First-principles data

DFT-r2SCAN gives Pt3AgYb4Sb4 (P-43m) a formation energy from the elements of -1.02 eV atom⁻¹.
WC gives In2GaAlSb2AsP (Cm) (remark: doubtful: it includes the strain energy of another functional's geometry) a formation energy from the elements of -0.18 eV atom⁻¹.
DFT-PBEsol gives ScCaS2 (R-3m) a ⟨ρλ⟩ (orientational average) of 15.28 10⁻¹⁶ Ω m², a ρλ perpendicular to the c-axis of 13.40 10⁻¹⁶ Ω m², a ρ_0λ along c of 21.22 10⁻¹⁶ Ω m², a VRH Poisson's ratio of 0.225, a longitudinal wave velocity of the polycrystalline aggregate of 7.013 km/s and a v_t (polycrystal) of 4.177 km/s.
MS-B86bl predicts that Nb2Ni4Al3Ge3 (I4/mmm) (at 20 GPa) has a N(E) within ~0.4 eV of E_F of 0.307 states/eV per atom.